Calculated properties

Calculations on Tc2K4NCl9 in P4/mmm, No. 123 with DFT-r2SCAN yield a density of 2.63 g/cm³, an energy above competing phases of -6 meV/atom and a cohesive energy of 3.63 eV/atom.
With DFT-r2SCAN, we obtain for LuSc2Hf6 in Cmcm a density of 10.62 g/cm³, an energy above competing phases of 26 meV/atom, a cohesive energy of 5.60 eV/atom and a states at Fermi level of 0.80 per eV per atom.
With DFT-r2SCAN, we obtain for MgRb3H5 in I4/mcm, No. 140 a density of 2.48 g/cm³, an energy above competing phases of 15 meV/atom and a cohesive energy of 2.03 eV/atom.
With r²SCAN+rVV10, we obtain for Cs2Sn2Se5 in I-42m a density of 4.25 g/cm³, an energy above competing phases of 59 meV/atom and a cohesive energy of 3.28 eV/atom.
Calculations on Fe2AgO4 in P2/m, No. 10 with DFT-r2SCAN yield a density of 5.23 g/cm³ and a cohesive energy of 4.50 eV/atom.
Calculations on CdNa2Cl4 in P-4, No. 81 with r²SCAN+rVV10 yield a density of 2.78 g/cm³ and a cohesive energy of 3.04 eV/atom.
With DFT-PBE, we obtain for ordered Rb1.5Na0.5O in Ibam, No. 72 a density of 3.72 g/cm³ and a cohesive energy of 2.55 eV/atom.
With DFT-r2SCAN, we obtain for I2O5 in Pc a density of 4.86 g/cm³, an energy above competing phases of 15 meV/atom and a cohesive energy of 2.59 eV/atom. In the lab, I2O5 (P21/c) shows a density of 4.98 g/cm³ (298 K).
Calculations on NiLiSb in F-43m, No. 216 with DFT-r2SCAN yield a density of 6.17 g/cm³, an energy above competing phases of 83 meV/atom, a cohesive energy of 3.29 eV/atom and a states at Fermi level of 0.54 per eV per atom.
With DFT-r2SCAN, we obtain for Ca2BaF6 in C2/c, No. 15 a density of 3.96 g/cm³, an energy above competing phases of 52 meV/atom and a cohesive energy of 5.45 eV/atom.
With PBE+D3, we obtain for N2S4O4 in P1, No. 1 a density of 2.13 g/cm³.
Calculations on Cr3SCl7 in P3m1 with r²SCAN+rVV10 yield a density of 3.09 g/cm³, an energy above competing phases of 15 meV/atom and a cohesive energy of 3.63 eV/atom.
With DFT-r2SCAN, we obtain for SnNa3RbO3 in C2, No. 5 a density of 3.20 g/cm³ and a cohesive energy of 3.42 eV/atom.
With DFT-PBE, we obtain for CaCl2 in Pnma, No. 62 a density of 2.29 g/cm³, an energy above competing phases of 15 meV/atom and a cohesive energy of 4.02 eV/atom. Measurements on CaCl2 (Pnnm) find a cohesive energy of 4.17 eV per atom (heats of formation). Measurements on CaCl2 (hydrophilite, Pnnm) find a density of 2.15 g/cm³.
With r²SCAN+rVV10, we obtain for Ca2CuO2Cl2 in I4/mmm a density of 3.72 g/cm³, an energy above competing phases of -3 meV/atom and a cohesive energy of 4.82 eV/atom.
With DFT-r2SCAN, we obtain for ScTaO4 in P21 a density of 7.38 g/cm³, an energy above competing phases of 31 meV/atom and a cohesive energy of 7.34 eV/atom.